Relaxed structures from a DFT study of Zr at the Σ3 (112)[1-10] symmetric tilt grain boundary in fcc Rh

They can include metastable forms and reference structures, such as a clean host or a free molecule. Learned potentials proposed many of the starting structures, and made any amorphous part.

A periodic cell (Rh127Zr), relaxed in r2SCAN with the first 24 atoms held:
128
Lattice="5.3749 6.5829 0 -5.3749 6.5829 0 0 0 25.2378" pbc="T T T"
Rh 0.672 1.58 0.533
Rh -2.016 8.163 0.533
Rh 0.672 8.163 0.533
Rh 3.359 8.163 0.533
Rh -3.359 6.036 1.347
Rh -0.672 6.036 1.347
Rh 2.016 6.036 1.347
Rh 4.703 6.036 1.347
Rh -2.016 3.812 1.971
Rh 0.672 3.812 1.971
Rh -2.016 10.395 1.971
Rh 0.672 10.395 1.971
Rh -4.703 7.104 23.267
Rh -2.016 7.104 23.267
Rh 0.672 7.104 23.267
Rh 3.359 7.104 23.267
Rh -0.672 2.744 23.891
Rh 2.016 2.744 23.891
Rh -0.672 9.327 23.891
Rh 2.016 9.327 23.891
Rh -2.016 4.871 24.705
Rh 0.672 4.871 24.705
Rh 3.359 4.871 24.705
Rh 0.672 11.454 24.705
Rh -0.672 1.651 2.812
Rh -3.361 8.236 2.812
Rh -0.672 8.235 2.809
Rh 2.017 8.236 2.812
Rh -4.706 6.036 3.638
Rh -2.017 6.037 3.64
Rh 0.673 6.037 3.639
Rh 3.362 6.036 3.638
Rh -0.673 3.848 4.329
Rh 2.015 3.849 4.325
Rh -0.673 10.435 4.33
Rh 2.012 10.431 4.326
Rh 0.671 1.666 5.146
Rh 3.359 8.249 5.146
Rh -2.016 8.253 5.142
Rh 0.671 8.253 5.141
Rh -3.351 6.065 5.924
Rh -0.674 6.067 5.944
Rh 2.004 6.065 5.924
Rh 4.701 6.069 5.956
Rh -2.01 10.451 6.65
Rh 0.666 10.451 6.65
Rh -2.02 3.865 6.65
Rh 0.677 3.865 6.65
Rh -0.673 1.671 7.474
Rh -0.673 8.247 7.459
Rh -3.361 8.263 7.466
Rh 2.014 8.263 7.466
Rh -4.715 6.089 8.288
Rh -2.019 6.082 8.261
Rh 0.675 6.082 8.261
Rh 3.37 6.088 8.288
Rh -0.674 3.903 8.948
Rh 2.041 3.923 8.944
Rh 1.986 10.507 8.944
Rh -0.673 10.479 8.969
Rh 0.676 1.721 9.787
Rh -2.02 8.26 9.794
Rh 0.673 8.261 9.793
Rh 3.353 8.304 9.787
Rh -3.347 6.089 10.622
Rh 2 6.089 10.623
Rh -0.674 6.111 10.659
Zr 4.701 6.213 10.939
Rh -2.034 3.903 11.224
Rh 0.685 3.904 11.223
Rh -2.038 10.418 11.243
Rh 0.689 10.417 11.244
Rh -3.388 8.309 12.097
Rh -0.674 8.324 12.089
Rh 2.039 8.308 12.096
Rh -0.674 1.94 12.182
Rh -3.374 4.941 13.163
Rh -0.675 4.945 13.162
Rh 2.024 4.94 13.163
Rh -0.675 11.417 13.24
Rh -4.72 7.06 13.923
Rh -2.021 7.075 13.94
Rh 0.673 7.075 13.94
Rh 3.373 7.059 13.922
Rh 2.01 2.707 14.611
Rh 2.016 9.29 14.611
Rh -0.675 2.716 14.663
Rh -0.675 9.241 14.661
Rh -2.022 4.889 15.444
Rh 0.673 4.888 15.444
Rh 3.35 4.877 15.466
Rh 0.676 11.46 15.467
Rh 4.701 7.093 16.246
Rh -3.362 7.093 16.255
Rh -0.674 7.084 16.26
Rh 2.015 7.093 16.255
Rh -2.021 2.703 16.975
Rh 0.673 2.702 16.975
Rh -2.019 9.279 16.979
Rh 0.672 9.28 16.98
Rh -3.359 4.898 17.783
Rh -0.674 4.897 17.777
Rh 2.011 4.898 17.783
Rh -0.674 11.481 17.782
Rh -4.704 7.092 18.57
Rh -2.018 7.092 18.571
Rh 0.672 7.092 18.571
Rh 3.359 7.093 18.57
Rh -0.673 2.715 19.297
Rh 2.013 2.715 19.3
Rh -0.673 9.297 19.299
Rh 2.015 9.298 19.3
Rh -2.015 4.912 20.096
Rh 0.67 4.912 20.096
Rh 3.358 4.914 20.095
Rh 0.671 11.496 20.096
Rh -3.36 7.105 20.902
Rh -0.672 7.106 20.9
Rh 2.015 7.105 20.902
Rh 4.702 7.105 20.902
Rh -2.016 2.712 21.602
Rh 0.671 2.712 21.602
Rh -2.016 9.295 21.601
Rh 0.671 9.295 21.601
Rh -3.359 4.928 22.426
Rh -0.672 4.929 22.426
Rh 2.014 4.927 22.426
Rh -0.673 11.511 22.425

A periodic cell (Rh127Zr), relaxed in r2SCAN with the first 24 atoms held:
128
Lattice="5.3749 6.5829 0 -5.3749 6.5829 0 0 0 25.2378" pbc="T T T"
Rh 0.672 1.58 0.533
Rh -2.016 8.163 0.533
Rh 0.672 8.163 0.533
Rh 3.359 8.163 0.533
Rh -3.359 6.036 1.347
Rh -0.672 6.036 1.347
Rh 2.016 6.036 1.347
Rh 4.703 6.036 1.347
Rh -2.016 3.812 1.971
Rh 0.672 3.812 1.971
Rh -2.016 10.395 1.971
Rh 0.672 10.395 1.971
Rh -4.703 7.104 23.267
Rh -2.016 7.104 23.267
Rh 0.672 7.104 23.267
Rh 3.359 7.104 23.267
Rh -0.672 2.744 23.891
Rh 2.016 2.744 23.891
Rh -0.672 9.327 23.891
Rh 2.016 9.327 23.891
Rh -2.016 4.871 24.705
Rh 0.672 4.871 24.705
Rh 3.359 4.871 24.705
Rh 0.672 11.454 24.705
Rh -0.672 1.647 2.814
Rh -3.36 8.229 2.809
Rh -0.672 8.23 2.809
Rh 2.016 8.229 2.809
Rh -4.706 6.027 3.639
Rh -2.016 6.027 3.638
Rh 0.672 6.027 3.638
Rh 3.361 6.026 3.639
Rh -0.673 3.841 4.32
Rh 2.016 3.84 4.322
Rh -0.673 10.421 4.325
Rh 2.013 10.423 4.322
Rh 0.672 1.652 5.137
Rh -2.015 8.238 5.136
Rh 0.67 8.239 5.136
Rh 3.357 8.235 5.136
Rh -3.362 6.046 5.943
Rh 2.015 6.046 5.943
Rh -0.674 6.053 5.945
Rh 4.702 6.047 5.953
Rh -2.014 3.849 6.636
Rh 0.67 3.849 6.636
Rh -2.017 10.429 6.653
Rh 0.672 10.428 6.652
Rh -3.376 8.241 7.432
Rh 2.029 8.241 7.432
Rh -0.674 1.658 7.454
Rh -0.673 8.245 7.456
Rh -4.697 6.059 8.279
Rh -2.013 6.06 8.267
Rh 0.669 6.06 8.267
Rh 3.353 6.059 8.28
Rh -0.673 3.841 8.934
Rh 2.006 3.87 8.946
Rh 2.022 10.452 8.945
Rh -0.673 10.446 8.962
Rh 0.671 1.671 9.791
Rh -2.031 8.251 9.78
Rh 0.683 8.252 9.78
Rh 3.356 8.254 9.791
Rh -0.673 6.059 10.584
Rh 4.701 6.09 10.643
Rh -3.332 6.122 10.651
Rh 1.986 6.121 10.651
Rh -2.014 3.867 11.246
Rh 0.667 3.866 11.247
Rh -2.03 10.47 11.222
Rh 0.684 10.471 11.22
Rh -0.674 1.735 12.089
Rh -3.408 8.323 12.093
Rh 2.059 8.325 12.093
Zr -0.674 8.335 12.175
Rh -0.675 5.02 13.143
Rh -3.366 4.974 13.156
Rh 2.015 4.974 13.156
Rh -0.675 11.534 13.163
Rh -4.712 7.106 13.965
Rh -2.072 7.093 14.001
Rh 0.724 7.092 14.001
Rh 3.364 7.106 13.965
Rh -0.674 2.752 14.594
Rh 2.013 2.751 14.605
Rh 2.013 9.334 14.604
Rh -0.675 9.352 14.711
Rh -2.01 4.91 15.45
Rh 0.661 4.91 15.45
Rh 3.351 4.92 15.452
Rh 0.674 11.502 15.452
Rh -3.373 7.129 16.299
Rh -0.674 7.129 16.269
Rh 2.025 7.13 16.299
Rh 4.701 7.128 16.268
Rh -2.014 2.734 16.968
Rh 0.666 2.733 16.969
Rh -2.03 9.31 16.996
Rh 0.683 9.309 16.996
Rh -3.358 4.921 17.783
Rh -0.674 4.924 17.78
Rh 2.01 4.921 17.784
Rh -0.674 11.506 17.78
Rh -4.706 7.115 18.582
Rh -2.016 7.115 18.587
Rh 0.671 7.115 18.588
Rh 3.361 7.115 18.582
Rh -0.674 2.736 19.299
Rh 2.01 2.736 19.303
Rh -0.674 9.32 19.305
Rh 2.018 9.32 19.303
Rh -2.016 4.928 20.098
Rh 0.67 4.928 20.098
Rh 3.359 4.929 20.098
Rh 0.67 11.512 20.098
Rh -3.362 7.117 20.91
Rh -0.673 7.118 20.91
Rh 2.016 7.117 20.91
Rh 4.702 7.118 20.906
Rh -2.015 2.723 21.604
Rh 0.67 2.723 21.604
Rh -2.018 9.307 21.602
Rh 0.673 9.307 21.602
Rh -3.36 4.933 22.428
Rh -0.672 4.935 22.427
Rh 2.015 4.933 22.428
Rh -0.672 11.517 22.427

A periodic cell (Rh127Zr), relaxed in r2SCAN with the first 24 atoms held:
128
Lattice="5.3749 6.5829 0 -5.3749 6.5829 0 0 0 25.2378" pbc="T T T"
Rh 0.672 1.58 0.533
Rh -2.016 8.163 0.533
Rh 0.672 8.163 0.533
Rh 3.359 8.163 0.533
Rh -3.359 6.036 1.347
Rh -0.672 6.036 1.347
Rh 2.016 6.036 1.347
Rh 4.703 6.036 1.347
Rh -2.016 3.812 1.971
Rh 0.672 3.812 1.971
Rh -2.016 10.395 1.971
Rh 0.672 10.395 1.971
Rh -4.703 7.104 23.267
Rh -2.016 7.104 23.267
Rh 0.672 7.104 23.267
Rh 3.359 7.104 23.267
Rh -0.672 2.744 23.891
Rh 2.016 2.744 23.891
Rh -0.672 9.327 23.891
Rh 2.016 9.327 23.891
Rh -2.016 4.871 24.705
Rh 0.672 4.871 24.705
Rh 3.359 4.871 24.705
Rh 0.672 11.454 24.705
Rh -0.673 1.637 2.812
Rh -3.359 8.221 2.812
Rh -0.672 8.22 2.812
Rh 2.016 8.22 2.812
Rh -4.706 6.006 3.636
Rh -2.016 6.008 3.635
Rh 0.675 6.006 3.637
Rh 3.359 6.003 3.636
Rh -0.672 3.816 4.335
Rh 2.017 3.815 4.335
Rh -0.676 10.398 4.335
Rh 2.014 10.399 4.334
Rh 0.671 1.621 5.141
Rh -2.016 8.212 5.149
Rh 0.671 8.204 5.141
Rh 3.359 8.206 5.143
Rh -3.363 6.013 5.936
Rh -0.672 6.014 5.936
Rh 2.015 6.008 5.947
Rh 4.699 6.008 5.946
Rh 0.66 3.807 6.642
Rh 0.683 10.39 6.642
Rh -2.016 3.806 6.669
Rh -2.015 10.392 6.683
Rh -0.673 1.607 7.46
Rh -3.361 8.196 7.456
Rh -0.673 8.197 7.457
Rh 2.014 8.19 7.459
Rh -2.016 5.964 8.242
Rh -4.707 5.998 8.27
Rh 0.675 5.998 8.271
Rh 3.359 5.985 8.29
Rh -0.67 3.799 8.977
Rh 2.011 3.809 9.009
Rh -0.671 10.392 9.008
Rh 2.009 10.382 8.978
Rh 0.687 1.628 9.783
Rh -2.017 8.151 9.763
Rh 0.653 8.21 9.783
Rh 3.357 8.185 9.8
Rh -3.358 5.98 10.591
Rh -0.676 5.98 10.591
Rh 2.008 6.031 10.622
Rh 4.709 6.032 10.621
Rh -2.017 3.795 11.311
Rh 0.634 3.785 11.317
Rh 0.707 10.369 11.318
Zr -2.017 10.291 11.449
Rh -0.683 1.653 12.09
Rh -3.415 8.13 12.057
Rh -0.621 8.131 12.056
Rh 2.022 8.236 12.09
Rh -3.364 5.069 13.156
Rh -0.673 5.069 13.156
Rh 1.996 5.124 13.181
Rh -0.656 11.708 13.181
Rh -4.694 7.207 14.046
Rh -2.016 7.182 14.004
Rh 0.66 7.207 14.045
Rh 3.358 7.193 14.02
Rh 2.021 2.837 14.546
Rh -0.681 9.42 14.546
Rh -0.672 2.838 14.586
Rh 2.013 9.421 14.586
Rh -2.017 4.988 15.442
Rh 3.358 4.983 15.438
Rh 0.661 4.992 15.461
Rh 0.68 11.574 15.461
Rh -3.355 7.195 16.302
Rh -0.679 7.196 16.301
Rh 2.014 7.193 16.301
Rh 4.701 7.193 16.301
Rh -2.017 9.383 16.947
Rh -2.017 2.796 16.958
Rh 0.673 2.795 16.958
Rh 0.668 9.378 16.958
Rh -3.36 4.974 17.78
Rh -0.674 4.974 17.78
Rh 2.014 4.973 17.779
Rh -0.674 11.556 17.778
Rh -4.703 7.158 18.597
Rh -2.016 7.161 18.599
Rh 0.671 7.158 18.597
Rh 3.359 7.159 18.597
Rh -0.673 2.777 19.288
Rh 2.015 2.777 19.286
Rh -0.674 9.359 19.286
Rh 2.014 9.359 19.288
Rh -2.016 4.96 20.096
Rh 0.671 4.959 20.098
Rh 3.359 4.96 20.096
Rh 0.672 11.542 20.098
Rh -3.36 7.142 20.916
Rh -0.672 7.143 20.916
Rh 2.015 7.142 20.915
Rh 4.703 7.142 20.915
Rh -2.016 2.746 21.594
Rh 0.672 2.745 21.596
Rh -2.016 9.329 21.596
Rh 0.671 9.328 21.596
Rh -3.36 4.943 22.427
Rh -0.671 4.944 22.427
Rh 2.016 4.943 22.427
Rh -0.672 11.526 22.427

A periodic cell (Rh127Zr), relaxed in r2SCAN with the first 24 atoms held:
128
Lattice="5.3749 6.5829 0 -5.3749 6.5829 0 0 0 25.2378" pbc="T T T"
Rh 0.672 1.58 0.533
Rh -2.016 8.163 0.533
Rh 0.672 8.163 0.533
Rh 3.359 8.163 0.533
Rh -3.359 6.036 1.347
Rh -0.672 6.036 1.347
Rh 2.016 6.036 1.347
Rh 4.703 6.036 1.347
Rh -2.016 3.812 1.971
Rh 0.672 3.812 1.971
Rh -2.016 10.395 1.971
Rh 0.672 10.395 1.971
Rh -4.703 7.104 23.267
Rh -2.016 7.104 23.267
Rh 0.672 7.104 23.267
Rh 3.359 7.104 23.267
Rh -0.672 2.744 23.891
Rh 2.016 2.744 23.891
Rh -0.672 9.327 23.891
Rh 2.016 9.327 23.891
Rh -2.016 4.871 24.705
Rh 0.672 4.871 24.705
Rh 3.359 4.871 24.705
Rh 0.672 11.454 24.705
Rh -0.672 1.645 2.818
Rh -3.36 8.221 2.812
Rh -0.672 8.231 2.816
Rh 2.015 8.221 2.812
Rh -4.703 6.018 3.646
Rh -2.016 6.021 3.638
Rh 0.672 6.021 3.637
Rh 3.359 6.017 3.647
Rh -0.673 3.83 4.341
Rh 1.997 3.827 4.303
Rh -0.673 10.416 4.335
Rh 2.031 10.411 4.303
Rh -2.014 8.223 5.143
Rh 0.668 8.223 5.143
Rh 0.674 1.64 5.152
Rh 3.356 8.223 5.152
Rh -0.674 5.997 5.93
Rh -3.358 6.038 5.953
Rh 2.01 6.039 5.953
Rh 4.701 6.02 5.961
Rh -2.028 10.414 6.648
Rh 0.683 10.414 6.648
Rh -2.017 3.826 6.67
Rh 0.672 3.826 6.67
Rh -0.674 1.635 7.474
Rh -0.674 8.198 7.46
Rh -3.336 8.251 7.464
Rh 1.989 8.251 7.465
Rh -2.016 6.021 8.279
Rh 0.672 6.022 8.279
Rh -4.688 6.054 8.284
Rh 3.343 6.053 8.283
Rh -0.674 3.832 8.994
Rh 1.979 3.835 8.994
Zr -0.674 10.429 9.023
Rh 2.048 10.419 8.995
Rh 0.667 1.624 9.817
Rh -2.033 8.173 9.817
Rh 0.684 8.173 9.817
Rh 3.36 8.207 9.817
Rh -0.674 6.02 10.641
Rh -3.388 6 10.659
Rh 2.04 6 10.658
Rh 4.701 6.064 10.698
Rh -2.02 3.812 11.31
Rh 0.673 3.812 11.309
Rh -2.027 10.365 11.353
Rh 0.68 10.364 11.352
Rh -0.674 1.719 12.119
Rh -3.375 8.244 12.097
Rh -0.674 8.246 12.084
Rh 2.027 8.243 12.097
Rh -3.351 5.038 13.176
Rh -0.675 5.022 13.165
Rh 2.001 5.038 13.176
Rh -0.675 11.604 13.175
Rh -4.711 7.141 13.998
Rh -2.016 7.142 13.994
Rh 0.669 7.143 13.993
Rh 3.365 7.141 13.998
Rh -0.674 2.788 14.604
Rh 2.013 2.787 14.595
Rh -0.674 9.364 14.59
Rh 2.014 9.369 14.596
Rh 3.356 4.948 15.451
Rh -2.016 4.951 15.451
Rh 0.669 4.951 15.451
Rh 0.671 11.53 15.451
Rh -3.361 7.157 16.281
Rh -0.674 7.156 16.281
Rh 2.014 7.157 16.282
Rh 4.701 7.155 16.284
Rh -2.018 2.761 16.964
Rh 0.67 2.761 16.964
Rh -2.017 9.342 16.963
Rh 0.67 9.342 16.963
Rh -3.36 4.945 17.779
Rh -0.673 4.946 17.782
Rh 2.014 4.946 17.779
Rh -0.673 11.528 17.779
Rh -4.704 7.134 18.586
Rh -2.017 7.134 18.586
Rh 0.671 7.134 18.586
Rh 3.358 7.135 18.586
Rh -0.674 2.755 19.29
Rh 2.014 2.754 19.291
Rh -0.673 9.336 19.29
Rh 2.013 9.337 19.291
Rh -2.017 4.943 20.097
Rh 0.672 4.942 20.097
Rh 3.359 4.942 20.096
Rh 0.671 11.525 20.096
Rh -3.36 7.129 20.91
Rh -0.673 7.129 20.91
Rh 2.015 7.129 20.91
Rh 4.702 7.129 20.909
Rh -2.016 2.733 21.597
Rh 0.671 2.733 21.597
Rh -2.016 9.316 21.598
Rh 0.671 9.316 21.598
Rh -3.359 4.938 22.426
Rh -0.672 4.938 22.427
Rh 2.016 4.938 22.426
Rh -0.672 11.52 22.426

A periodic cell (Rh127Zr), relaxed in r2SCAN with the first 24 atoms held:
128
Lattice="5.3749 6.5829 0 -5.3749 6.5829 0 0 0 25.2378" pbc="T T T"
Rh 0.672 1.58 0.533
Rh -2.016 8.163 0.533
Rh 0.672 8.163 0.533
Rh 3.359 8.163 0.533
Rh -3.359 6.036 1.347
Rh -0.672 6.036 1.347
Rh 2.016 6.036 1.347
Rh 4.703 6.036 1.347
Rh -2.016 3.812 1.971
Rh 0.672 3.812 1.971
Rh -2.016 10.395 1.971
Rh 0.672 10.395 1.971
Rh -4.703 7.104 23.267
Rh -2.016 7.104 23.267
Rh 0.672 7.104 23.267
Rh 3.359 7.104 23.267
Rh -0.672 2.744 23.891
Rh 2.016 2.744 23.891
Rh -0.672 9.327 23.891
Rh 2.016 9.327 23.891
Rh -2.016 4.871 24.705
Rh 0.672 4.871 24.705
Rh 3.359 4.871 24.705
Rh 0.672 11.454 24.705
Rh -0.673 1.646 2.809
Rh -3.358 8.231 2.809
Rh -0.673 8.231 2.809
Rh 2.016 8.228 2.808
Rh -4.703 6.022 3.64
Rh -2.016 6.029 3.642
Rh 0.671 6.022 3.64
Rh 3.359 6.026 3.645
Rh -0.675 3.84 4.325
Rh 2.015 3.837 4.336
Rh -0.674 10.421 4.336
Rh 2.016 10.423 4.325
Rh 0.656 1.653 5.114
Rh -2.016 8.238 5.142
Rh 0.686 8.237 5.114
Rh 3.358 8.232 5.144
Rh -3.358 6.045 5.943
Rh -0.676 6.045 5.944
Rh 2.01 6.045 5.954
Rh 4.705 6.045 5.955
Rh -2.015 3.815 6.647
Rh 0.667 3.849 6.657
Rh -2.016 10.418 6.676
Rh 0.676 10.431 6.657
Rh -3.375 8.24 7.447
Rh -0.66 8.24 7.447
Rh -0.674 1.654 7.465
Rh 2.014 8.237 7.465
Rh -2.016 6.026 8.273
Rh -4.676 6.082 8.277
Rh 0.644 6.083 8.278
Rh 3.359 6.058 8.29
Rh -0.673 3.861 8.973
Rh 2.001 3.885 8.965
Rh 2.014 10.444 8.973
Rh -0.66 10.467 8.965
Rh 0.641 1.655 9.813
Zr -2.017 8.226 9.833
Rh 0.699 8.238 9.813
Rh 3.358 8.237 9.814
Rh -3.383 6.038 10.667
Rh -0.652 6.038 10.665
Rh 2.007 6.076 10.655
Rh 4.708 6.077 10.656
Rh -2.017 3.837 11.268
Rh 0.694 3.819 11.279
Rh 0.646 10.403 11.279
Rh -2.017 10.48 11.277
Rh -0.676 1.716 12.108
Rh -3.392 8.34 12.141
Rh -0.642 8.339 12.141
Rh 2.016 8.299 12.107
Rh -3.361 4.981 13.162
Rh -0.675 4.981 13.162
Rh 2.006 4.98 13.179
Rh -0.669 11.563 13.179
Rh -4.71 7.101 13.986
Rh -2.017 7.117 13.958
Rh 0.675 7.102 13.985
Rh 3.358 7.107 13.972
Rh -0.674 2.751 14.61
Rh 2.013 2.758 14.638
Rh -0.674 9.34 14.638
Rh 2.013 9.334 14.61
Rh -2.018 4.926 15.443
Rh 0.663 4.919 15.454
Rh 3.357 4.925 15.456
Rh 0.676 11.501 15.454
Rh -3.36 7.132 16.272
Rh -0.675 7.131 16.272
Rh 2.014 7.13 16.272
Rh 4.701 7.13 16.272
Rh -2.017 2.737 16.968
Rh 0.668 2.736 16.973
Rh -2.017 9.318 16.98
Rh 0.672 9.318 16.973
Rh -3.36 4.926 17.779
Rh -0.674 4.926 17.78
Rh 2.013 4.926 17.782
Rh -0.673 11.509 17.782
Rh -4.704 7.118 18.58
Rh -2.017 7.117 18.582
Rh 0.671 7.118 18.58
Rh 3.359 7.118 18.581
Rh -0.675 2.739 19.296
Rh 2.013 2.738 19.297
Rh -0.673 9.321 19.297
Rh 2.015 9.322 19.296
Rh -2.016 4.93 20.096
Rh 0.67 4.931 20.097
Rh 3.358 4.931 20.097
Rh 0.672 11.513 20.097
Rh -3.36 7.12 20.908
Rh -0.672 7.12 20.908
Rh 2.014 7.12 20.907
Rh 4.703 7.12 20.907
Rh -2.016 2.725 21.601
Rh 0.67 2.725 21.601
Rh -2.016 9.309 21.599
Rh 0.672 9.308 21.6
Rh -3.359 4.934 22.426
Rh -0.672 4.935 22.426
Rh 2.015 4.934 22.426
Rh -0.672 11.517 22.426

A slab (Rh127Zr), relaxed in r2SCAN with the first 24 atoms held:
128
Lattice="5.3749 6.5829 0 -5.3749 6.5829 0 0 0 36.99" pbc="T T F"
Rh -4.706 7.118 16.522
Rh -2.018 7.118 16.522
Rh 0.669 7.118 16.522
Rh 3.356 7.118 16.522
Rh -0.675 2.756 17.149
Rh 2.013 2.756 17.149
Rh -0.675 9.339 17.149
Rh 2.013 9.339 17.149
Rh -2.019 4.884 17.958
Rh 0.669 4.884 17.958
Rh 3.357 4.884 17.958
Rh 0.669 11.467 17.958
Rh 0.669 1.593 19.028
Rh -2.018 8.175 19.028
Rh 0.669 8.175 19.028
Rh 3.356 8.175 19.028
Rh -3.362 6.047 19.837
Rh -0.675 6.047 19.837
Rh 2.013 6.048 19.837
Rh 4.7 6.047 19.837
Rh -2.019 3.826 20.464
Rh 0.669 3.826 20.464
Rh -2.018 10.409 20.464
Rh 0.669 10.409 20.464
Rh -3.364 5 6.496
Rh -0.676 5.001 6.496
Rh 2.011 5 6.496
Rh -0.676 11.583 6.496
Rh -4.709 7.142 7.215
Rh -2.021 7.142 7.215
Rh 0.666 7.142 7.215
Rh 3.354 7.142 7.215
Rh -0.676 2.733 7.86
Rh 2.011 2.733 7.86
Rh -0.677 9.316 7.86
Rh 2.011 9.316 7.86
Rh -2.02 4.938 8.713
Rh 0.667 4.938 8.713
Rh 3.355 4.938 8.713
Rh 0.667 11.521 8.713
Rh -3.364 7.161 9.508
Rh -0.677 7.161 9.508
Rh 2.011 7.161 9.508
Rh 4.698 7.161 9.508
Rh -2.019 2.759 10.219
Rh 0.668 2.759 10.219
Rh -2.019 9.342 10.219
Rh 0.668 9.342 10.219
Rh -3.363 4.94 11.011
Rh -0.675 4.94 11.011
Rh 2.012 4.94 11.011
Rh -0.675 11.523 11.011
Rh -4.707 7.133 11.807
Rh -2.019 7.133 11.807
Rh 0.668 7.133 11.807
Rh 3.356 7.133 11.807
Rh -0.675 2.756 12.542
Rh 2.012 2.756 12.542
Rh -0.675 9.339 12.542
Rh 2.012 9.339 12.542
Rh -2.019 4.952 13.347
Rh 0.668 4.952 13.347
Rh 3.356 4.952 13.348
Rh 0.668 11.535 13.348
Rh -3.363 7.139 14.148
Rh -0.675 7.139 14.148
Rh 2.012 7.139 14.148
Rh 4.7 7.139 14.148
Rh -2.019 2.741 14.848
Rh 0.669 2.741 14.848
Rh -2.019 9.324 14.848
Rh 0.669 9.324 14.848
Rh -3.362 4.95 15.678
Rh -0.675 4.95 15.678
Rh 2.012 4.95 15.678
Rh -0.675 11.534 15.678
Rh -0.675 1.656 21.307
Rh -3.363 8.242 21.307
Rh -0.675 8.242 21.306
Rh 2.013 8.243 21.307
Rh -4.709 6.031 22.134
Rh -2.02 6.032 22.134
Rh 0.67 6.032 22.134
Rh 3.359 6.031 22.135
Rh -0.675 3.844 22.84
Rh 2.014 3.844 22.84
Rh -0.675 10.432 22.845
Rh 2.01 10.427 22.84
Rh 0.668 1.657 23.64
Rh -2.018 8.246 23.64
Rh 0.668 8.246 23.64
Rh 3.357 8.24 23.64
Rh -3.353 6.047 24.418
Rh -0.675 6.047 24.435
Rh 2.003 6.047 24.418
Rh 4.7 6.049 24.453
Rh -2.022 3.84 25.183
Rh 0.673 3.84 25.183
Rh -2.016 10.429 25.183
Rh 0.666 10.43 25.183
Rh -0.675 1.64 25.992
Rh -3.365 8.231 25.978
Rh -0.674 8.215 25.971
Rh 2.016 8.231 25.978
Rh -2.024 6.046 26.747
Rh 0.674 6.046 26.747
Rh -4.721 6.054 26.788
Rh 3.371 6.054 26.789
Rh -0.676 3.876 27.476
Rh 2.043 3.886 27.483
Rh -0.676 10.448 27.504
Rh 1.98 10.47 27.483
Rh 0.67 1.662 28.28
Rh -2.021 8.207 28.271
Rh 0.671 8.207 28.271
Rh 3.354 8.246 28.279
Rh -3.342 6.005 29.105
Rh -0.676 6.019 29.142
Rh 1.991 6.004 29.105
Zr 4.698 6.079 29.395
Rh -2.035 3.87 29.762
Rh 0.681 3.871 29.763
Rh -2.052 10.356 29.804
Rh 0.698 10.357 29.803
Rh -3.423 8.207 30.517
Rh 2.071 8.208 30.516
Rh -0.675 8.253 30.494
Rh -0.675 1.802 30.599
